Simulation summary

compound & space group & case & theory & remark & result \\
\hline
Ga2As2Se3Te3 & P2/m & uniaxially strained by +0.5% along [010] & r²SCAN & - & volume 26.0 Å³ per atom \\
Hf3B2 & P4/mbm & - & optB88-vdW & - & density of states within about 0.2 eV of the Fermi level 0.946 states/eV per atom \\
PdIn & Pnma & - & GGA-PBEsol & - & volume 17.8 Å³ per atom \\
Ta3W2Mo & Cmmm & - & TM & - & density of states within about 0.4 eV of the Fermi level 0.783 states/eV per atom \\
C4H9Cl2F3O3PSSb & P21/c & - & HISS+SOC & - & theoretical smallest direct gap 5.610 eV; hole mass (harmonic mean over directions) 3.527 m_e \\
IF5 (iodine pentafluoride) & Cmc2_1 & - & MVS & - & theoretical band gap 6.01 eV \\
SrB2PbO6 & R-3 & - & HSE06 & - & theoretical band gap 3.74 eV \\
Ti3Ga & I4/mmm & - & GGA-PBEsol & - & density of states within about 0.2 eV of the Fermi level 0.932 states/eV per atom; mean Fermi velocity 2.521 10⁵ m/s \\
C26H18Se2 & P-1 & at 0.5 gigapascals & rVV10 & doubtful: the cell isn't fully relaxed & hole mass (harmonic mean over directions) 3.414 m_e \\
SrMn3O4 & Cmmm & - & HSE06 & - & net moment 1.38 μB per atom \\
Pd4Cu3Sn2 & C2/m & - & HSE06 & - & theoretical band gap 0.00 eV \\
CrFeIr2 & P2/m & - & OFR2 & doubtful & energy of formation -0.13 eV per atom \\